* α-cristobalite SiO2(101) with 4.9 single silanols per nm², Cl atom (in Cl4W; bonded to W; Cl-W 2.29 Å; one of 2 alike) of the adsorbed product of the step O-H* + WCl5 → O-WCl4* + HCl, coverage 0.61 per nm²: r²SCAN ΔSCF on r²SCAN+rVV10 geometries (remark: its lab check passed, but had no case like this; the product may have lower forms) core-level Cl 2p3/2 binding energy (from the vacuum level of the adsorbate-free surface, calibrated to one measured line) 204.90 eV
* sapphire (alumina), selenium dopant on an oxygen site, electrically neutral: PBEsol distance from Se to Al (the 2 nearest Al) 2.15 Å, stretching force constant between Se and Al (the 2 nearest Al) 17.7 eV/Å², distance from Se to Al (the 3rd to 4th nearest Al) 2.25 Å, stretching force constant between Se and Al (the 3rd to 4th nearest Al) 11.9 eV/Å²